We ran DFT-HSE06 on the (110) facet of orthorhombic PdSc<sub>3</sub>O [#63] (thickness t = 9.5 Å) and found that its computed band gap is 0.0 eV.

We ran DFT-HSE06 on the (001) facet of tetragonal Pd<sub>4</sub>W [#87] (thickness t = 9.6 Å) and found that its computed band gap is 0.0 eV.

We ran DFT (LDA) on the (100) facet of tetragonal Rb<sub>4</sub>OBr<sub>2</sub> [#139] (thickness t = 8.1 Å) and found that its computed band gap is 0.4 eV.

When the (110) facet of cubic InFe<sub>2</sub>Nb [#225] (thickness t = 4.3 Å) is calculated with HISS, the computed band gap is 0.0 eV.